{"formula": "H/Si(111) (H-capped everywhere but the reacting site)", "case": "gain peak (mostly the symmetric Ge-H stretch of GeH3 bonded to Si) in the infrared difference spectrum (after less before, reacting groups only, field normal to the surface, 20 cm-1 line width) of the step Ge2H6(g) → GeH3* + GeH3* (at two neighbouring top atoms (bare Si and bare Si)), cell area 1.2 nm²", "xc": "r²SCAN+rVV10", "remark": "not checked against measurements; the product may have lower forms", "infrared intensity gained (per cell, as that of one line of the same height) [km/mol]": 53}